Simulation summary

RPBE run on TbPtP (P-6m2), (10-11) surface finished: DFT (RPBE) adsorption energy for C* = 2.72 eV, CH3 adsorption energy (RPBE) = 0.36 eV, RPBE-calculated ΔE_ads(C) − ΔE_ads(CH3) = 2.36 eV
r2SCAN+rVV10 run on titanium monoboride (TiB) (Cmcm), no spin finished: formation enthalpy = -0.9 eV per atom; vs experiment: TiB (Pnma): formation enthalpy = -160 kJ/mol (298 K)
r2SCAN+rVV10 run on LaAsSe (P4/nmm) finished: volumetric mass density = 6.44 g/cc, energy above the lowest-energy combination of other phases = 51 meV/atom, crystal binding energy relative to isolated atoms = 5.09 eV per atom, Fermi-level density of states = 0.13 per eV per atom
DFT-r2SCAN run on CsTaV2O8 (P21/m) finished: theoretical E_g = 3.1 eV
vdW-DF3-opt2 run on PdS6Cl2 (R-3m), no spin finished: formation enthalpy = -0.1 eV per atom
DFT-PBE run on Co2S (Fm-3m), (111) surface, no spin finished: γ_surf = 1.1 J/m^2
r2SCAN+rVV10 run on RbLuZnTe3 (Cmcm) finished: volume per atom = 33 Å³ per atom
DFT-r2SCAN run on NaBaH3 (Imma) finished: shallow-acceptor binding energy (hydrogenic effective-mass model) = 58.21 meV, acceptor Bohr radius = 7.2 Å, shallow-donor binding energy in the hydrogenic effective-mass approximation = 35.50 meV, effective donor Bohr radius a_D = 11.6 Å, static relative permittivity ε_r screening a point charge = 17.2